We ran r2SCAN meta-GGA on hafnium substituting for scandium (HfSc) in SrMgSc2Au4 (space group R-3m) (1 out of 8) and found that its substitution energy is 0.8 eV.